DFT results

compound & symmetry & theory & isotropic shear modulus μ (Hill approximation) [GPa] & modulus of elasticity (Hill average) [GPa] & ω$_{max}$(Γ) of the simulation cell [1/cm] & E$_{mix}$ (ref. Sc$_2$InN$_3$ and Y$_2$InN$_3$, both Pmmm) [meV/atom] & ν$_{VRH}$ & polycrystalline longitudinal elastic wave velocity v$_l$ [km s⁻¹] \\
\hline
YScInN3 & Pmmm & MACE-MPA-0 (machine-learned potential) & 116.7 & 286.9 & 578.6 & 19.32 & 0.229 & 7.353 \\